| crystal | symmetry | functional | remark | mixing energy relative to PbO2 and SnO2 in the P42/mnm structure [meV atom⁻¹] |
|---|---|---|---|---|
| orthorhombic Sn3PbO8 | No. 71 | PBE+D3 | doubtful: the cell and its end members may not have kept one structure | 10.38 |